First-principles data

formula & symmetry & functional & result \\
\hline
AgAuF$_3$ & Pmmn, orthorhombic & r²SCAN & electrons per atom (filled shells, Ag 4d) 9.9; band centre from the valence band top (filled shells, Ag 4d) -2.03 eV; electrons per atom (filled shells, Au 5d) 9.1; band centre from the valence band top (filled shells, Au 5d) -3.44 eV; electrons per atom (filled shells, F 2p) 5.6; band centre from the valence band top (filled shells, F 2p) -4.67 eV \\
Ba$_3$Cd$_2$As$_4$ & C2/m, monoclinic & r²SCAN+rVV10 & electrons per atom (filled shells, Ba 5p) 6.0; band centre from the Fermi level (filled shells, Ba 5p) -13.55 eV; electrons per atom (filled shells, Cd 4d) 10; band centre from the Fermi level (filled shells, Cd 4d) -8.89 eV; electrons per atom (filled shells, As 4s) 1.8; band centre from the Fermi level (filled shells, As 4s) -10.24 eV \\